First-principles data

Formula & Symmetry & System & Method & Remark & Result \\
\hline
AuAg3 & Pmmn & - & r2SCAN & - & density of states within about 0.4 eV of the Fermi level 0.263 states/eV per atom \\
In5Hf6Sb & Cmmm & substitutional Cd on the In site (site 2 of 3), 1 in 15 & PBEsol & - & density of states within about 0.4 eV of the Fermi level 0.639 states/eV per atom \\
AlCr3 & Pm-3n & substitutional Sn on the Al site, 1 in 8 & mBEEF & - & density of states within about 0.4 eV of the Fermi level 0.676 states/eV per atom \\
Au2Nb3 & I4/mmm & substitutional Sb on the Au site, 1 in 10 & SG4 & - & density of states within about 0.4 eV of the Fermi level 0.600 states/eV per atom \\
AgCuP2Se2 & Pmc2_1 & - & HSE06 & - & density of states within about 0.4 eV of the Fermi level 0.073 states/eV per atom \\
Mn2Fe3VGe2N2 & Fmm2 & - & PBEsol & doubtful & density of states within about 0.4 eV of the Fermi level 0.855 states/eV per atom; spin polarisation near the Fermi level -10.77 %; largest spin moment on one atom 1.695 μB; energy of mixing from Fe2MnGeN and V2MnGeN in the I4/mcm structure -2.807 meV/atom \\
IrAl3 & P63/mmc & Pb substituting for Al (3-fold site), 16.7% Pb & mTASK & - & density of states within about 0.4 eV of the Fermi level 0.251 states/eV per atom \\
Pb2AsI & R3m & substitutional S on the As site, 1 in 7 & HSE06 & - & density of states within about 0.4 eV of the Fermi level 0.182 states/eV per atom \\
Ni5PtGeSi5 & Pm & - & HSE06 & - & density of states within about 0.4 eV of the Fermi level 0.209 states/eV per atom \\
ordered Ba0.5Sr0.25Ca0.25 & P4mm & substitutional Cs on the Ba site (next to 8 Ba, 4 Ca and 2 Sr), 1 in 16 & BEEF-vdW & - & density of states within about 0.4 eV of the Fermi level 1.436 states/eV per atom \\
K2NiF4-type VSr2O4 & - & substitutional Lu on the Sr site, 1 in 10 & HSE06 & - & density of states within about 0.4 eV of the Fermi level 0.013 states/eV per atom; net spin moment of the cell 6 μB; largest spin moment on one atom 1.442 μB \\
Pt2NiIrSc2 & C2/m & - & PBEsol & - & density of states within about 0.4 eV of the Fermi level 0.840 states/eV per atom; shear modulus (Hill average) 88.85 GPa; Young's modulus (Hill average) 232.2 GPa; highest zone-centre vibration of the computed cell 326.2 cm⁻¹; Poisson's ratio (Hill average) 0.307; longitudinal speed of sound in a polycrystal 4.996 km/s \\
ReMo3S6Te2 & Pmm2 & - & rVV10 & - & density of states within about 0.4 eV of the Fermi level 0.304 states/eV per atom; shear modulus (Hill average) 29.66 GPa; Young's modulus (Hill average) 73.81 GPa; Poisson's ratio (Hill average) 0.244 \\
Rh3IrCa2 & R-3m & - & r2SCAN+rVV10 & - & density of states within about 0.4 eV of the Fermi level 0.958 states/eV per atom \\
PtFeSc2 & Fm-3m & neutral missing Sc atom, 32-atom cell & HSE12s & - & density of states within about 0.4 eV of the Fermi level 0.376 states/eV per atom \\
SrZn3Ga & I4mm & neutral Zn interstitial, 25-atom cell & PBEsol & - & density of states within about 0.4 eV of the Fermi level 0.388 states/eV per atom \\